Computed values

Within WC, CoNiAl2 (space group Pmma) is found to have a density of states within about 0.2 eV of the Fermi level of 0.554 states/eV per atom.